First-principles data

Crystal & Space group & System & Method & Remark & ⁷³Ge principal hyperfine coupling constant of smallest magnitude [MHz] & Principal HFCC A(⁷³Ge), intermediate in magnitude [MHz] & Germanium-73 hyperfine interaction along the principal axis of strongest coupling [MHz] \\
\hline
zinc-blende SiGe & F-43m & Ag on Si's site, an ordered alloy, charge +1, spin 1, about Cs symmetry, nucleus: Ge with 3 Si at 2.38 to 2.39 Å and 1 Ag at 2.52 Å, with the most spin & hybrid DFT (HSE06) & the isotropic part lacks core polarization & -13.5 & -14.0 & -37.7 \\
Ge & - & zinc in an interstitial position (Zn$_\text{i}$), at the measured lattice, charge +1, spin 1/2, about Td symmetry, nucleus: Ge with 4 Ge at 2.44 to 2.45 Å, 4.71 Å from the atom with the most spin, mean of 12 alike & hybrid DFT (HSE06) & probably depends on the cell's size; the isotropic part lacks core polarization & -2.86 & -2.90 & -4.06 \\